Calculated properties

Calculations on a neutral Mg vacancy in MgZn2As2P4 (space group P-42m) (36-atom cell) with r²SCAN yield a density of electronic states g(E) within roughly 0.4 eV on either side of the Fermi level of 0.268 states/eV per atom. Calculations on Pd3In (space group Pm-3m) with LDA yield a volume per atom of 15.3 A^3/atom. Calculations on Zn2CdS3 (space group Cmc21) with HSE06@PBE yield a calculated electronic band gap of 2.84 eV. Calculations on the neutral point defect V$_\text{Sr}$ in Cu$_2$HfSrSb$_4$ (space group P4mm) (supercell size: 32 atoms) with PBE yield a mean radial shift ⟨Δr⟩ of the defect's first neighbours (negative if inward) of -0.015 Å and a maximum host-atom displacement Δr$_{max}$ of 0.086 Å. With PBE, we obtain for Sc2InN3 (space group Immm) a calculated electronic band gap of 1.15 eV. With MACE-MPA-0+D3(BJ) (machine-learned potential), we obtain for Ge$_3$Si$_3$N$_8$ (space group R3) a single-crystal elastic constant C44 of 105.0 GPa. Calculations on a neutral Ta vacancy (site 2 of 2) in Ta4MnS8 (space group P63/mmc) (26-atom cell, from the pure elements) with PET-OMat-S (machine-learned potential) yield an E$_f$ of 4.87 eV. Calculations on the (11$\bar{2}$0) face of AlGaAsSb (space group R3m) (10.5-Å-thick slab) with PBEsol yield a VBM depth below vacuum of 4.84 eV. With r2SCAN+rVV10, we obtain for the neutral point defect V$_\text{O}$ (next to 1 Hf) in TiHfPb$_2$O$_6$ (space group P4mm) (30-atom cell, chemical potentials of the pure elements) an E$_f$ of 5.72 eV. With MACE-MPA-0 (machine-learned potential), we obtain for the (110) face of FeTiSb (space group F$\bar{4}$3m) (8.3-Å-thick slab) a surface energy per unit area of 1.40 J/m². With RPBE, we obtain for the (110) face of silicon (space group Ia$\bar{3}$) (H-terminated 11.8 Å slab) a calculated electronic band gap of 0.19 eV. Experiment gives bulk Si (BC8, Ia-3) a band gap of 0.03 eV (direct). With PBEsol, we obtain for AlGa$_2$P$_2$As (space group P3m1) a single-crystal elastic constant C13 of 39.68 GPa, a single-crystal elastic constant C33 of 162.3 GPa and a single-crystal elastic constant C44 of 41.53 GPa.